Calculated properties

methylated amorphous SiO2 (a model of SiOCH), with 2.8 Si-CH3 and 1.4 OH per nm², carrying the product of O-H* + Ru(EtCp)(dmpd) → O-Ru(EtCp)* + Hdmpd, H2 adsorbed, supercell area of 1.45 nm² | ωB97M-V//r2SCAN+rVV10 (remark: not checked against measurements; one patch of a glass that a learned potential made; the precursor's own reaction is doubtful; the slab may have a lower form) | molecular adsorption energy, E(surface + molecule) − E(surface) − E(molecule): -0.47 eV
W (110), bare, Mo(CO)6 adsorbed on a full inhibitor layer of hexanethiol (bound by HexSH → C6H13S* + ½ H2; 6.1 per nm²), supercell area of 1.48 nm² | rev-vdW-DF2//r2SCAN+rVV10 (remark: not checked against measurements) | molecular adsorption energy, E(surface + molecule) − E(surface) − E(molecule): -0.19 eV